First-principles data

Formula	Symmetry	System	Functional	Remark	Segregation energy at the site closest to the fault plane (negative = bound) [eV]	ΔE_seg (most favorable site near the fault, negative = segregation favored) [eV]
hexagonal Ru	P63/mmc, #194	Ru-site Mn at the energy barrier top for 1/3[-12-10] shear on (10-10)	PBEsol on r²SCAN geometries	not checked against measurements; this method finds another magnetic state	0.005	-0.124